## AlN, substitutional Li impurity at the Al site next to a substitutional Ga impurity at the Al site (LiAl–GaAl), q = +1, S = 3/2, approximate Cs symmetry
r2SCAN on HSE06 geometries results
integrated spin density summed over all Al sites: -0.01 electrons
integrated spin density summed over all Ga sites: 0.00 electrons
integrated spin density summed over all Li sites: 0.12 electrons
integrated spin density summed over all N sites: 2.89 electrons